DFT results

SnO2(110) (rutile), originally bare, carrying 4.7 adsorbed H per nm², lateral cell area of 1.29 nm²; HSE06//r²SCAN+rVV10 (remark: a rebuilt layer, which a real surface needn't reach; electrons probably enter the slab's conduction band, so it's sensitive to the cell and method; its electronic state is in doubt; sensitive to the slab's thickness); E_vac(modified) − E_vac(unmodified), each relative to the potential deep in the slab -2.05 eV